First-principles data

According to PBE, a neutral O monovacancy in CoKO₂ (I4̄) (relative to the pure elements, supercell of 32 atoms) has an E_f of 2.62 eV.
According to EAM (force field), CoAgCu (I4mm) has a V/N of 13.7 Å³/atom.
At the optB88-vdW level, La4CrWO12 (Amm2) (remark: doubtful: it includes the strain energy of another functional's geometry) shows a mixing enthalpy with respect to I4̄2m La₂CrO₆ and I4̄2m La₂WO₆ of 6.270 meV atom⁻¹.
At the PBE level, B₂CLuNi₂ (I4/mmm) shows a cell parameter a of 3.471 Å, a c lattice constant of 10.55 Å, a volumetric mass density of 8.513 g cm⁻³, a mean nearest-neighbour distance of 1.849 Å and a minimum atomic pair distance r_min of 1.492 Å. In experiments on it, a = 3.463 Å (298 K).